{"formula": "amorphous In15Se77Te8", "xc": "r2SCAN+rVV10", "remark": "a learned potential made the glass; this method failed its lab check; its conductivities tend to be low", "Allen-Feldman thermal conductivity (100 K) [W/(m K)]": 0.133, "Allen-Feldman thermal conductivity (150 K) [W/(m K)]": 0.140, "Allen-Feldman thermal conductivity (200 K) [W/(m K)]": 0.142, "Allen-Feldman thermal conductivity (250 K) [W/(m K)]": 0.143, "Allen-Feldman thermal conductivity (400 K) [W/(m K)]": 0.145, "Allen-Feldman thermal conductivity (500 K) [W/(m K)]": 0.145}
{"formula": "amorphous Ta35La34Hf31 oxide", "xc": "r2SCAN+rVV10", "remark": "a learned potential made the glass; this method failed its lab check; its conductivities tend to be low", "Allen-Feldman thermal conductivity (100 K) [W/(m K)]": 0.370, "Allen-Feldman thermal conductivity (150 K) [W/(m K)]": 0.495, "Allen-Feldman thermal conductivity (200 K) [W/(m K)]": 0.586, "Allen-Feldman thermal conductivity (250 K) [W/(m K)]": 0.653, "Allen-Feldman thermal conductivity (400 K) [W/(m K)]": 0.761, "Allen-Feldman thermal conductivity (500 K) [W/(m K)]": 0.794}
{"formula": "amorphous Hf58Si27Al15 oxide", "xc": "r2SCAN+rVV10", "remark": "a learned potential made the glass; this method failed its lab check; its conductivities tend to be low", "Allen-Feldman thermal conductivity (600 K) [W/(m K)]": 0.839}
{"formula": "amorphous 81SnO₂–8.3Ga₂O₃–5.4Al₂O₃–5.4In₂O₃ (mol%)", "xc": "r2SCAN+rVV10", "remark": "a learned potential made the glass; this method failed its lab check; its conductivities tend to be low", "Allen-Feldman thermal conductivity (100 K) [W/(m K)]": 0.427, "Allen-Feldman thermal conductivity (150 K) [W/(m K)]": 0.579, "Allen-Feldman thermal conductivity (200 K) [W/(m K)]": 0.687, "Allen-Feldman thermal conductivity (250 K) [W/(m K)]": 0.764, "Allen-Feldman thermal conductivity (400 K) [W/(m K)]": 0.887, "Allen-Feldman thermal conductivity (500 K) [W/(m K)]": 0.924}
{"formula": "a-Al₀.₈Sc₀.₂O₀.₈₃N₀.₄₄₇", "xc": "r2SCAN+rVV10", "remark": "a learned potential made the glass; this method failed its lab check; its conductivities tend to be low", "Allen-Feldman thermal conductivity (100 K) [W/(m K)]": 0.559, "Allen-Feldman thermal conductivity (150 K) [W/(m K)]": 0.882, "Allen-Feldman thermal conductivity (200 K) [W/(m K)]": 1.13, "Allen-Feldman thermal conductivity (250 K) [W/(m K)]": 1.30, "Allen-Feldman thermal conductivity (400 K) [W/(m K)]": 1.59, "Allen-Feldman thermal conductivity (500 K) [W/(m K)]": 1.69}
{"formula": "amorphous 78ZnO–22SiO₂ (mol%)", "xc": "r2SCAN+rVV10", "remark": "a learned potential made the glass; this method failed its lab check; its conductivities tend to be low", "Allen-Feldman thermal conductivity (100 K) [W/(m K)]": 0.428, "Allen-Feldman thermal conductivity (150 K) [W/(m K)]": 0.538, "Allen-Feldman thermal conductivity (200 K) [W/(m K)]": 0.607, "Allen-Feldman thermal conductivity (250 K) [W/(m K)]": 0.654, "Allen-Feldman thermal conductivity (400 K) [W/(m K)]": 0.729, "Allen-Feldman thermal conductivity (500 K) [W/(m K)]": 0.753}
{"formula": "a-Sb₄₃Si₁₉Se₂₈Te₁₀", "xc": "r2SCAN+rVV10", "remark": "a learned potential made the glass; this method failed its lab check; its conductivities tend to be low", "Allen-Feldman thermal conductivity (600 K) [W/(m K)]": 0.136}
{"formula": "amorphous 31.5Bi₂O₃–29.8Ta₂O₅–38.7ZrO₂ (mol%)", "xc": "r2SCAN+rVV10", "remark": "a learned potential made the glass; this method failed its lab check; its conductivities tend to be low", "Allen-Feldman thermal conductivity (100 K) [W/(m K)]": 0.330, "Allen-Feldman thermal conductivity (150 K) [W/(m K)]": 0.453, "Allen-Feldman thermal conductivity (200 K) [W/(m K)]": 0.546, "Allen-Feldman thermal conductivity (250 K) [W/(m K)]": 0.612, "Allen-Feldman thermal conductivity (400 K) [W/(m K)]": 0.719, "Allen-Feldman thermal conductivity (500 K) [W/(m K)]": 0.753}
{"formula": "amorphous 38.5Ta₂O₅–46.2TiO₂–15.4Bi₂O₃ (mol%)", "xc": "r2SCAN+rVV10", "remark": "a learned potential made the glass; this method failed its lab check; its conductivities tend to be low", "Allen-Feldman thermal conductivity (100 K) [W/(m K)]": 0.349, "Allen-Feldman thermal conductivity (150 K) [W/(m K)]": 0.488, "Allen-Feldman thermal conductivity (200 K) [W/(m K)]": 0.592, "Allen-Feldman thermal conductivity (250 K) [W/(m K)]": 0.669, "Allen-Feldman thermal conductivity (400 K) [W/(m K)]": 0.797, "Allen-Feldman thermal conductivity (500 K) [W/(m K)]": 0.838}
{"formula": "amorphous 40P₂O₅–20Al₂O₃–35Na₂O–5K₂O (mol%)", "xc": "r2SCAN+rVV10", "remark": "a learned potential made the glass; this method failed its lab check; its conductivities tend to be low", "Allen-Feldman thermal conductivity (100 K) [W/(m K)]": 0.397, "Allen-Feldman thermal conductivity (150 K) [W/(m K)]": 0.502, "Allen-Feldman thermal conductivity (200 K) [W/(m K)]": 0.568, "Allen-Feldman thermal conductivity (250 K) [W/(m K)]": 0.614, "Allen-Feldman thermal conductivity (400 K) [W/(m K)]": 0.694, "Allen-Feldman thermal conductivity (500 K) [W/(m K)]": 0.724}
{"formula": "amorphous Ge19Se81", "xc": "r2SCAN+rVV10", "remark": "a learned potential made the glass; this method failed its lab check; its conductivities tend to be low", "Allen-Feldman thermal conductivity (100 K) [W/(m K)]": 0.117, "Allen-Feldman thermal conductivity (150 K) [W/(m K)]": 0.123, "Allen-Feldman thermal conductivity (200 K) [W/(m K)]": 0.127, "Allen-Feldman thermal conductivity (250 K) [W/(m K)]": 0.128, "Allen-Feldman thermal conductivity (400 K) [W/(m K)]": 0.130, "Allen-Feldman thermal conductivity (500 K) [W/(m K)]": 0.131}
{"formula": "a-Ge₁₈As₅Te₄₀S₃₇", "xc": "r2SCAN+rVV10", "remark": "a learned potential made the glass; the alloy has partly unmixed; this method failed its lab check; its conductivities tend to be low", "Allen-Feldman thermal conductivity (600 K) [W/(m K)]": 0.136}
{"formula": "amorphous 68SnO₂–14ZnO–12HfO₂–6GeO₂ (mol%)", "xc": "r2SCAN+rVV10", "remark": "a learned potential made the glass; this method failed its lab check; its conductivities tend to be low", "Allen-Feldman thermal conductivity (100 K) [W/(m K)]": 0.425, "Allen-Feldman thermal conductivity (150 K) [W/(m K)]": 0.572, "Allen-Feldman thermal conductivity (200 K) [W/(m K)]": 0.676, "Allen-Feldman thermal conductivity (250 K) [W/(m K)]": 0.750, "Allen-Feldman thermal conductivity (400 K) [W/(m K)]": 0.867, "Allen-Feldman thermal conductivity (500 K) [W/(m K)]": 0.903}
{"formula": "amorphous Sb31Ge7S50Se12", "xc": "r2SCAN+rVV10", "remark": "a learned potential made the glass; this method failed its lab check; its conductivities tend to be low", "Allen-Feldman thermal conductivity (600 K) [W/(m K)]": 0.178}
{"formula": "amorphous 58.7Al₂O₃–23.8SrO–17.5ZrO₂ (mol%)", "xc": "r2SCAN+rVV10", "remark": "a learned potential made the glass; this method failed its lab check; its conductivities tend to be low", "Allen-Feldman thermal conductivity (600 K) [W/(m K)]": 1.24}
{"formula": "amorphous 77Al₂O₃–23SiO₂ (mol%)", "xc": "r2SCAN+rVV10", "remark": "a learned potential made the glass; this method failed its lab check; its conductivities tend to be low", "Allen-Feldman thermal conductivity (100 K) [W/(m K)]": 0.536, "Allen-Feldman thermal conductivity (150 K) [W/(m K)]": 0.850, "Allen-Feldman thermal conductivity (200 K) [W/(m K)]": 1.09, "Allen-Feldman thermal conductivity (250 K) [W/(m K)]": 1.27, "Allen-Feldman thermal conductivity (400 K) [W/(m K)]": 1.58, "Allen-Feldman thermal conductivity (500 K) [W/(m K)]": 1.68}